Compound & Symmetry & Case & Method & Computed band gap [eV] \\
\hline
TeS2 & R-3m & (0001)-plane biaxial strain: -1% & r2SCAN+D3(BJ) & 0.60 \\
KBr2 & C2/m & (100)-plane biaxial strain: +3% & HSE06 & 3.35 \\
BaB2HfO6 & R-3 & - & r²SCAN & 5.41 \\
Y2VSbO8 & I-4m2 & - & HSE06 & 5.01 \\